According to DFT-r2SCAN, Cr2B (Pnma, no. 62) has a PDOS(EF) of chromium 3d orbitals per eV per atom of Cr of 0.93 and a PDOS(EF) of boron 2p orbitals per eV per atom of B of 0.10.

According to r²SCAN+rVV10, Y4S3 (R-3m, no. 166) has a PDOS(EF) of yttrium 4d orbitals per eV per atom of Y of 0.54 and a PDOS(EF) of sulfur 3p orbitals per eV per atom of S of 0.045.

At the r²SCAN+rVV10 level, Y2Ag3SnTe6 (C2/m, no. 12) shows a PDOS(EF) of silver 4d orbitals per eV per atom of Ag of 0.061, a PDOS(EF) of yttrium 4d orbitals per eV per atom of Y of 0.085, a PDOS(EF) of tin 5s orbitals per eV per atom of Sn of 0.27, a PDOS(EF) of tin 5p orbitals per eV per atom of Sn of 0.066, a PDOS(EF) of tellurium 5s orbitals per eV per atom of Te of 0.007 and a PDOS(EF) of tellurium 5p orbitals per eV per atom of Te of 0.24.

According to DFT-r2SCAN, Ni4As (I4/m) has a PDOS(EF) of nickel 3d orbitals per eV per atom of Ni of 0.97, a PDOS(EF) of arsenic 4s orbitals per eV per atom of As of 0.11 and a PDOS(EF) of arsenic 4p orbitals per eV per atom of As of 0.27.

According to DFT-r2SCAN, PdSnTe (Pca21, no. 29) has a PDOS(EF) of palladium 4d orbitals per eV per atom of Pd of 0.077, a PDOS(EF) of tin 5s orbitals per eV per atom of Sn of 0.025, a PDOS(EF) of tin 5p orbitals per eV per atom of Sn of 0.12, a PDOS(EF) of tellurium 5s orbitals per eV per atom of Te of 0.008 and a PDOS(EF) of tellurium 5p orbitals per eV per atom of Te of 0.26.

At the DFT-r2SCAN level, HoAuGe (P63mc, no. 186) shows a PDOS(EF) of holmium 5d orbitals per eV per atom of Ho of 0.21, a PDOS(EF) of gold 5d orbitals per eV per atom of Au of 0.030, a PDOS(EF) of germanium 4s orbitals per eV per atom of Ge of 0.006 and a PDOS(EF) of germanium 4p orbitals per eV per atom of Ge of 0.046.

According to r²SCAN+rVV10, CuNiTe2 (P-4m2, no. 115) has a PDOS(EF) of copper 3d orbitals per eV per atom of Cu of 0.25, a PDOS(EF) of nickel 3d orbitals per eV per atom of Ni of 1.07, a PDOS(EF) of tellurium 5s orbitals per eV per atom of Te of 0.016 and a PDOS(EF) of tellurium 5p orbitals per eV per atom of Te of 0.68.

According to r²SCAN+rVV10, BaNiAs (Pnma, no. 62) has a PDOS(EF) of barium 5d orbitals per eV per atom of Ba of 0.61, a PDOS(EF) of nickel 3d orbitals per eV per atom of Ni of 0.99, a PDOS(EF) of arsenic 4s orbitals per eV per atom of As of 0.018 and a PDOS(EF) of arsenic 4p orbitals per eV per atom of As of 0.60.

According to DFT-r2SCAN, Ba3Ga2 (P63/m, no. 176) has a PDOS(EF) of barium 5d orbitals per eV per atom of Ba of 0.48, a PDOS(EF) of gallium 4s orbitals per eV per atom of Ga of 0.034 and a PDOS(EF) of gallium 4p orbitals per eV per atom of Ga of 0.66.

At the DFT-r2SCAN level, CeAg2Si2 (I4/mmm, no. 139) shows a PDOS(EF) of cerium 5d orbitals per eV per atom of Ce of 0.39, a PDOS(EF) of cerium 4f orbitals per eV per atom of Ce of 0.42, a PDOS(EF) of silver 4d orbitals per eV per atom of Ag of 0.042 and a PDOS(EF) of silicon 3p orbitals per eV per atom of Si of 0.20.

According to DFT-r2SCAN, Mg2Au6ZnAl (P-1) has a PDOS(EF) of gold 5d orbitals per eV per atom of Au of 0.060, a PDOS(EF) of zinc 3d orbitals per eV per atom of Zn of 0.004 and a PDOS(EF) of aluminum 3p orbitals per eV per atom of Al of 0.32.

According to DFT-r2SCAN, ScCu3Ge2 (C2/m, no. 12) has a PDOS(EF) of scandium 3d orbitals per eV per atom of Sc of 0.51, a PDOS(EF) of copper 3d orbitals per eV per atom of Cu of 0.10, a PDOS(EF) of germanium 4s orbitals per eV per atom of Ge of 0.031 and a PDOS(EF) of germanium 4p orbitals per eV per atom of Ge of 0.30.

According to r²SCAN+rVV10, Ag3PbCl8 (Cm, no. 8) has a PDOS(EF) of silver 4d orbitals per eV per atom of Ag of 0.49, a PDOS(EF) of lead 6s orbitals per eV per atom of Pb of 0.043, a PDOS(EF) of lead 6p orbitals per eV per atom of Pb of 0.029 and a PDOS(EF) of chlorine 3p orbitals per eV per atom of Cl of 0.36.

At the DFT-r2SCAN level, Y6CS5 (C2/m) shows a PDOS(EF) of yttrium 4d orbitals per eV per atom of Y of 0.58, a PDOS(EF) of carbon 2p orbitals per eV per atom of C of 0.074 and a PDOS(EF) of sulfur 3p orbitals per eV per atom of S of 0.063.

At the DFT-r2SCAN level, Ir3Sn2Ge2 (C2/m) shows a PDOS(EF) of iridium 5d orbitals per eV per atom of Ir of 0.54, a PDOS(EF) of tin 5s orbitals per eV per atom of Sn of 0.079, a PDOS(EF) of tin 5p orbitals per eV per atom of Sn of 0.34, a PDOS(EF) of germanium 4s orbitals per eV per atom of Ge of 0.053 and a PDOS(EF) of germanium 4p orbitals per eV per atom of Ge of 0.36.

At the DFT-r2SCAN level, La4Ga2C (I4/mmm, no. 139) shows a PDOS(EF) of lanthanum 5d orbitals per eV per atom of La of 0.12, a PDOS(EF) of lanthanum 4f orbitals per eV per atom of La of 0.015, a PDOS(EF) of gallium 4s orbitals per eV per atom of Ga of 0.001, a PDOS(EF) of gallium 4p orbitals per eV per atom of Ga of 0.096 and a PDOS(EF) of carbon 2p orbitals per eV per atom of C of 0.052.

At the DFT-r2SCAN level, Ba3Pb2PaO9 (P-3m1) shows a PDOS(EF) of barium 5d orbitals per eV per atom of Ba of 0.002, a PDOS(EF) of lead 6s orbitals per eV per atom of Pb of 0.32, a PDOS(EF) of lead 6p orbitals per eV per atom of Pb of 0.036, a PDOS(EF) of protactinium 6d orbitals per eV per atom of Pa of 0.056, a PDOS(EF) of protactinium 5f orbitals per eV per atom of Pa of 0.17 and a PDOS(EF) of oxygen 2p orbitals per eV per atom of O of 0.087.

At the DFT-r2SCAN level, Sc2Zr3C4 (C2/m) shows a PDOS(EF) of scandium 3d orbitals per eV per atom of Sc of 0.36, a PDOS(EF) of zirconium 4d orbitals per eV per atom of Zr of 0.31 and a PDOS(EF) of carbon 2p orbitals per eV per atom of C of 0.097.

According to DFT-r2SCAN, Ag6ZnGa (P-1) has a PDOS(EF) of silver 4d orbitals per eV per atom of Ag of 0.052, a PDOS(EF) of zinc 3d orbitals per eV per atom of Zn of 0.006, a PDOS(EF) of gallium 4s orbitals per eV per atom of Ga of 0.10 and a PDOS(EF) of gallium 4p orbitals per eV per atom of Ga of 0.65.

According to DFT-r2SCAN, Ti3TaMn2 (P4/mmm, no. 123) has a PDOS(EF) of titanium 3d orbitals per eV per atom of Ti of 0.61, a PDOS(EF) of tantalum 5d orbitals per eV per atom of Ta of 0.90 and a PDOS(EF) of manganese 3d orbitals per eV per atom of Mn of 0.96.

At the r²SCAN+rVV10 level, Tl3InNp2S6 (C2/m, no. 12) shows a PDOS(EF) of thallium 6s orbitals per eV per atom of Tl of 0.00, a PDOS(EF) of thallium 6p orbitals per eV per atom of Tl of 0.003, a PDOS(EF) of indium 5s orbitals per eV per atom of In of 0.011, a PDOS(EF) of indium 5p orbitals per eV per atom of In of 0.00, a PDOS(EF) of neptunium 6d orbitals per eV per atom of Np of 0.011 and a PDOS(EF) of neptunium 5f orbitals per eV per atom of Np of 0.10.

According to DFT-r2SCAN, TaPt3Cu (C2/c, no. 15) has a PDOS(EF) of tantalum 5d orbitals per eV per atom of Ta of 0.66, a PDOS(EF) of platinum 5d orbitals per eV per atom of Pt of 0.33 and a PDOS(EF) of copper 3d orbitals per eV per atom of Cu of 0.14.

At the DFT-r2SCAN level, Nb2PdPt9 (P4/mmm, no. 123) shows a PDOS(EF) of niobium 4d orbitals per eV per atom of Nb of 0.40, a PDOS(EF) of palladium 4d orbitals per eV per atom of Pd of 0.77 and a PDOS(EF) of platinum 5d orbitals per eV per atom of Pt of 0.52.

According to DFT-r2SCAN, Cr4AlB6 MAB phase has a PDOS(EF) of chromium 3d orbitals per eV per atom of Cr of 0.62, a PDOS(EF) of aluminum 3p orbitals per eV per atom of Al of 0.045 and a PDOS(EF) of boron 2p orbitals per eV per atom of B of 0.063.

According to DFT-r2SCAN, TiPd5Cu2 (Pbam) has a PDOS(EF) of titanium 3d orbitals per eV per atom of Ti of 0.67, a PDOS(EF) of palladium 4d orbitals per eV per atom of Pd of 0.21 and a PDOS(EF) of copper 3d orbitals per eV per atom of Cu of 0.087.

At the DFT-r2SCAN level, Cu3Al (Pnma) shows a PDOS(EF) of copper 3d orbitals per eV per atom of Cu of 0.099 and a PDOS(EF) of aluminum 3p orbitals per eV per atom of Al of 0.40.

At the DFT-r2SCAN level, YPdZn (Pnma, no. 62) shows a PDOS(EF) of yttrium 4d orbitals per eV per atom of Y of 0.75, a PDOS(EF) of palladium 4d orbitals per eV per atom of Pd of 0.12 and a PDOS(EF) of zinc 3d orbitals per eV per atom of Zn of 0.007.

According to DFT-r2SCAN, Ba3Pt2Au4 (C2/m, no. 12) has a PDOS(EF) of barium 5d orbitals per eV per atom of Ba of 0.29, a PDOS(EF) of platinum 5d orbitals per eV per atom of Pt of 0.28 and a PDOS(EF) of gold 5d orbitals per eV per atom of Au of 0.086.

According to DFT-r2SCAN, Mg2Pd5Al (Pbam, no. 55) has a PDOS(EF) of palladium 4d orbitals per eV per atom of Pd of 0.12 and a PDOS(EF) of aluminum 3p orbitals per eV per atom of Al of 0.38.

At the DFT-r2SCAN level, Y6ZnSe3S2 (C2/m, no. 12) shows a PDOS(EF) of yttrium 4d orbitals per eV per atom of Y of 0.51, a PDOS(EF) of zinc 3d orbitals per eV per atom of Zn of 0.019, a PDOS(EF) of selenium 4p orbitals per eV per atom of Se of 0.080 and a PDOS(EF) of sulfur 3p orbitals per eV per atom of S of 0.046.

According to r²SCAN+rVV10, Ba2PdBi5 (I4mm, no. 107) has a PDOS(EF) of barium 5d orbitals per eV per atom of Ba of 0.26, a PDOS(EF) of palladium 4d orbitals per eV per atom of Pd of 0.17, a PDOS(EF) of bismuth 6s orbitals per eV per atom of Bi of 0.030 and a PDOS(EF) of bismuth 6p orbitals per eV per atom of Bi of 0.44.

According to DFT-r2SCAN, Y2Pd2Al (C2/c, no. 15) has a PDOS(EF) of yttrium 4d orbitals per eV per atom of Y of 0.75, a PDOS(EF) of palladium 4d orbitals per eV per atom of Pd of 0.18 and a PDOS(EF) of aluminum 3p orbitals per eV per atom of Al of 0.70.